HfZrO4 in Pc, La on Zr's site next to Y on Zr's site, polar orthorhombic phase, Hf and Zr in alternate (001) planes, charge -1, spin 1/2, about C1 symmetry, nucleus: Hf with 7 O at 2.03 to 2.29 Å, 4.04 Å from the atom with the most spin; HSE06 (remark: this charge is never the stable one; the isotropic part lacks core polarization); isotropic hyperfine coupling constant of ¹⁷⁷Hf: 18.4 MHz; dipolar ¹⁷⁷Hf hyperfine coupling constant T (A∥ = a_iso + 2T): 4.72 MHz
gas-phase protolysis Ir(EtCp)(CO)2 + HCOOH → Ir(HCOO)(CO)2 + EtCpH, EtCpH: 1-ethylcyclopentadiene; PBE0-D3(BJ)//ωB97X-D3(BJ) (remark: the same calculation in ωB97M-V missed its lab check on activation energies; part of the path wasn't followed, so the barrier may be higher); activation enthalpy at 298 K relative to the separated reactants on the singlet surface: 81.7 kJ/mol
hydroxylated m-HfO₂(001) slab with 7.6 bridge-bonded OH per nm² of surface, surface Hf atom (bonded to 6 O, and to N of the adsorbate; 0.9 Å below the adsorbate-free surface's top heavy atom) beside the adsorbed product of the step O-H* + O-Hf(C5H5)(NMe2)2* → (O)2Hf(C5H5)(NMe2)* + HNMe2 (earlier: HfCp(NMe2)3 binds at O-H and loses NMe2 as HNMe2), 0.95 nm⁻² coverage; r2SCAN ΔSCF on r2SCAN+rVV10 geometries (remark: its lab check passed, but had no case like this; the product may have lower forms; less sure for a transition metal in a compound); ΔBE(Hf 4f7/2) vs. the substrate peak: -0.06 eV; initial-state contribution to the Hf 4f7/2 core-level shift relative to the substrate peak: -0.12 eV; Hf 4f7/2 XPS shift due to final-state effects, measured from the substrate's own peak: 0.06 eV
atomic H adsorbed on Ru/Si-terminated CsCl-type RuSi(110) precovered with 6.2 N per nm², 0.97 nm² cell; optB88-vdW//rev-vdW-DF2 (remark: the same calculation in rev-vdW-DF2 missed its lab check on clean surfaces; the surface itself rearranges); formation energy w.r.t. H₂ gas: -0.10 eV; adsorption energy difference from the bare surface (positive if weaker): 0.09 eV
(2×1)-reconstructed Ge(100) surface with one OH/H pair on every dimer and all OH on the same side of the row, etch step (*Ge)2(*GeH)Ge(OH) + HF(g) + HF(g) → (*Ge)2(*GeH)GeF + HF(g) + H2O(g) (HF replacing OH, with a second HF as the proton's relay), the Ge atom with initial neighbours O 1.80 Å, Ge 2.44 Å, Ge 2.45 Å, Ge 2.52 Å, cleaving its 1.80 Å bond, 1.28 nm² slab cell; r2SCAN+rVV10; barrier ZPE correction (referenced to the adsorbed initial state): 0.01 eV; transition-state ZPVE relative to that of the separated reactants: 0.19 eV; ZPE contribution to E_coads of both molecules before reaction: 0.18 eV; zero-point energy correction to the reaction energy from separated reactants to separated products: 0.02 eV
Si dangling bond (backed by three C) with added NH2 near the interface of Al2O3 on 4H-SiC(0001), 0.9 Å deep in 4H-SiC, interface 1, Si-face (0001) 4H-SiC/Al₂O₃; HSE06 (remark: one site in one model; the site was built around H, so may be tight; a lower structure may be missing; the passivant also bonds to other atoms; its depth differs with its charge; not checked against measurements); passivation reaction energy (negative if exothermic) exchanging atoms with N2 molecules and H2 molecules (Fermi level at mid-gap of 4H-SiC): -2.17 eV; NH₃-based passivation reaction energy with 1/2 H₂ by-product (negative if exothermic), Fermi energy at mid-gap of 4H-SiC: -1.06 eV
4H-SiC, Pd at the C position (Pd_C), 4H, C(h) site, neutral defect, directionally averaged; HSE06 (partly with r2SCAN force constants) + T-matrix and Boltzmann transport (remark: the same calculation in r2SCAN missed its lab check; from a small supercell, whose images affect the defect strongly); phonon thermal conductivity at 300 K and a defect density of 1 × 10¹⁷ cm⁻³: 465 W/(m·K); phonon thermal conductivity at 300 K and a defect density of 1 × 10¹⁸ cm⁻³: 427 W/(m·K); lattice heat conductivity for 1 × 10¹⁹ defects per cubic centimeter at 300 K: 310 W/(m·K); phonon thermal conductivity at 300 K and a defect density of 1 × 10²⁰ cm⁻³: 140 W/(m·K)
Zn-doped layered hexagonal BeO (33.3% of cation sites, layers held flat), relaxed lattice parameters and positions (zero stress), one Be₃₂Zn₁₆O₄₈ SQS, no configurational averaging; r2SCAN+rVV10 (remark: not checked against measurements); unit-cell parameter a: 2.899 angstrom; unit-cell edge c: 4.933 angstrom
indium gallium oxide (amorphous, 2 In per 1 Ga), O atom (bonded to 2 In and 1 Ga at 1.83 to 2.33 Å), defect-free quenched configuration #7; HSE06 on r2SCAN geometries (remark: such values missed their lab check; a learned potential made the glass); ¹⁷O C_Q: -3.39 MHz
amorphous In₂O₃, In atom (neighbours O at 2.00, 2.05, 2.07 and 2.19 Å; nearest metal In at 3.13 Å; 2.56 Å from the defect) at an O vacancy (charge +2; the missing O was bonded to 4 In; nearest metals In at 2.2 Å, In at 2.6 Å, In at 2.7 Å, In at 2.8 Å and In at 3.6 Å); HSE06 on r2SCAN geometries (remark: such values missed their lab check, which had only other elements; a learned potential made the glass; includes a lasting rearrangement of the glass); ¹¹⁵In NMR quadrupolar coupling parameter C_Q: 302 MHz; asymmetry ηQ of the quadrupole coupling tensor: 0.66
GaN, Sc–N defect pair (Sc_Ga–Nᵢ), charge +1, spin 1, about Cs symmetry, nucleus: Ga with 4 N at 1.95 to 1.96 Å, 3.62 Å from the atom with the most spin; DD-PBE0 on HSE06 geometries; ⁶⁹Ga nuclear quadrupole coupling eQV_zz/h: 1.66 MHz; spin density integrated over the atom's Voronoi cell: 0.000 electrons
oxygen vacancy near the interface of (11̄00)-oriented GaN with SiO₂, within a-SiO₂, 1.5 Å beyond interface 1, first shell of 2 Si; HSE06 (remark: one site in one model); net spin magnetic moment in charge state 0: 0.00 μ_B; shortest Si···Si separation across the vacancy, charge state 0: 2.44 angstrom
surface reaction H₂* + I* → HI* + H* on the Si-terminated Mo₅Si₃(110) surface; harmonic transition-state theory on r2SCAN+rVV10//rev-vdW-DF2 (remark: the same calculation in rev-vdW-DF2 missed its lab check on barriers); log10 of the forward rate constant in site⁻¹ s⁻¹ at 200 °C and unit coverages: -4.5; log10 of the forward rate constant in site⁻¹ s⁻¹ at 300 °C and unit coverages: -2.1; log10 of the forward rate constant in site⁻¹ s⁻¹ at 400 °C and unit coverages: -0.3; 300 °C reverse rate constant per site at unit coverages, log10(k/s⁻¹): 9.1
short-circuited Rh(111)/Hf₀.₅Zr₀.₅O₂(111)/Rh(111) capacitor with the film in the ferroelectric Pca2_1 phase, 6 cation planes thick, ordered alloy, fcc Rh strained to fit the film, abrupt single-domain model, polarization counted from cubic fluorite, with 1/2 O removed for each outermost cation at its top interface, polarized away from the top interface; PBEsol on r2SCAN+rVV10 geometries (remark: not checked against measurements); Δ(E_CBM − EF) at the top interface relative to the stoichiometric termination: -0.25 eV
SiH₃N(C(CH₃)(NCH(CH₃)₂))(CH(CH₃)₂)* → SiH₂N(C(CH₃)(NCH(CH₃)₂))(CH(CH₃)₂)* + H* on Cu(111); rev-vdW-DF2 (remark: this method missed its lab check); apparent activation barrier, referenced to the gas-phase reactant: -0.86 eV
Pt₂Si in I4/mmm, #139, freestanding 1.29 nm thick membrane with (001) surface orientation, made, 9 atomic layers, symmetric Si termination; RPBE on rescaled r2SCAN geometries (remark: not checked against measurements); E − E_bulk per atom (0 K, μ of excess atoms set to that of diamond-cubic Si): 0.126 eV/atom; E_excess/A_nominal at 0 K (surplus atoms vs. diamond Si): 0.82 J m⁻²